Calculated properties

compound & symmetry & method & volume [Å³/atom] \\
\hline
tetragonal ordered TiPtCuIn$_{0.5}$Al$_{0.5}$ & P-4m2 & vdW-DF2 & 17 \\
Cs2KIrH6 & Fm-3m & vdW-DF2 & 18 \\